First-principles data

## amorphous Sn₀.₄₃Zn₀.₂₉Ga₀.₂₈O₁.₅₇
r2SCAN with HSE06's shift results
remark: a learned potential made the glass
refractive index at 633 nm: 2.020

## amorphous Ge₂₅S₁₄Se₂₁Te₄₀
r2SCAN+rVV10 results
remark: a learned potential made the glass
density: 4.642 g/cm³
Young's modulus: 18.1 GPa
mean coordination: 2.55
mean bond length: 2.505 Å
formation energy: -0.0805 eV/atom

## amorphous B₂₉Co₂₇Ni₄₄
r²SCAN results
remark: a learned potential made the glass
density: 8.062 g/cm³
mean coordination: 11.7
mean bond length: 2.342 Å
formation energy: -0.0643 eV/atom

## amorphous Co60Fe22B18
r²SCAN results
remark: a learned potential made the glass
density: 8.121 g/cm³
mean coordination: 12.3
mean bond length: 2.440 Å
formation energy: 0.0210 eV/atom

## amorphous Al₀.₅Mg₀.₃₃La₀.₁₂Si₀.₀₅O₁.₃₆
r²SCAN results
remark: a learned potential made the glass
calculated gap with tail states: 3.87 eV

## amorphous Al₀.₄₅Si₀.₃₉B₀.₁₆OxNy (N/(N+O) = 0.44)
r2SCAN+rVV10 results
remark: a learned potential made the glass
density: 2.858 g/cm³
Young's modulus: 161 GPa
mean coordination of the cations: 4.00
mean bond length: 1.737 Å
formation energy: -2.12 eV/atom

## amorphous Si₀.₆₈Al₀.₁₄Ge₀.₁₂La₀.₀₆O₁.₉
r2SCAN+rVV10 results
remark: a learned potential made the glass
density: 2.712 g/cm³
Young's modulus: 63.5 GPa
mean coordination of the cations: 4.18
mean bond length: 1.742 Å
formation energy: -2.85 eV/atom

## amorphous Hf49Ti26Al18Y7 oxide
r²SCAN results
remark: a learned potential made the glass
static dielectric constant: 20.4